First-principles data

Task: estimate the DFT-HSE06 result for a near-interface Si dangling-bond defect in Si$_{2}$N$_{2}$O/Si(001) (three Si neighbors) after substitution of P for the undercoordinated atom (1.0 angstroms inside the silicon from interface 2) (remark: one site in one model; not checked against measurements).
Answer: passivation reaction energy (negative if exothermic) exchanging atoms with black P and Si (Fermi level at mid-gap of Si) -1.22 eV